Simulation summary

crystal, space group, theory, remark, highest optical phonon frequency at Γ [cm-1], lab value
trigonal K₂MgCoH₆, "P3̄m1, #164", PBEsol, without LO-TO splitting, 1525, -
orthorhombic In₂BiTe, "Cmcm, #63", PBEsol, without LO-TO splitting, 136, -
Ta2WMoC4, P3m1, PBEsol, without LO-TO splitting, 732, -
BaMo3Te3, P63/m, PET-MAD-S 1.6 (machine-learned potential), without LO-TO splitting, 236, -
Rb2NbO3F, I4mm, PBEsol, without LO-TO splitting, 781, -
orthorhombic Ti₂Zn₅Si, "Pbam, #55", MACE-MPA-0 (machine-learned potential), without LO-TO splitting, 337, -
tetragonal ScCrO₄, "I4₁/amd, #141", MACE-MPA-0 (machine-learned potential), without LO-TO splitting, 828, -
monoclinic MgWO₄ (magnesium wolframate), "C2/c, #15", PET-OMat-S+D3(BJ) (machine-learned potential), without LO-TO splitting, 889, "MgWO4 (wolframite, P2/c): highest zone-centre phonon = 916.8 cm⁻¹ (298 K, highest Raman-active mode, Ag; infrared modes not listed, Raman spectroscopy)"
tetragonal Hf₂Ti₂BiSb, "I4mm, #107", SevenNet-0 (machine-learned potential), without LO-TO splitting, 228, -
tetragonal Zr₂PtGa₂, "P4/mbm, #127", MACE-MPA-0 (machine-learned potential), without LO-TO splitting, 234, -
tetragonal AgCuAl, "I4mm, #107", MACE-MPA-0 (machine-learned potential), without LO-TO splitting, 230, -
tetragonal LaPd₇As₂, "I4/mmm, #139", PBEsol, without LO-TO splitting, 217, -
cubic RhGaSb, "F4̄3m, #216", PET-OMat-S (machine-learned potential), without LO-TO splitting, 169, -
monoclinic VNi₅, "C2/m, #12", MEAM (force field), without LO-TO splitting, 443, -
trigonal Mg₂PbF₆, "P3̄1m, #162", SevenNet-0+D3(BJ) (machine-learned potential), without LO-TO splitting, 423, -
monoclinic K₂TiBr₄I₂, "C2/m, #12", PET-OMat-S (machine-learned potential), without LO-TO splitting, 247, -